Computed values

compound, space group, functional, result
Cr1 In1 Te4, "C2/m, No. 12", r2SCAN+rVV10, maximum ρλ over the transport axes 32.0 ×10⁻¹⁶ Ω m²
Al2 Ga1 Y5, "I4/mcm, No. 140", r2SCAN, maximum ρλ over the transport axes 63.0 ×10⁻¹⁶ Ω m²; degree of transport spin polarisation 8 %